Calculated properties

| Compound | Space group | Theory | Remark | Energy of mixing from ScTaO4 and ScNbO4 in the Cmmm structure [meV/atom] |
|---|---|---|---|---|
| Sc2TaNbO8 | Immm | B3LYP | doubtful: it includes the strain energy of another functional's geometry | -0.379 |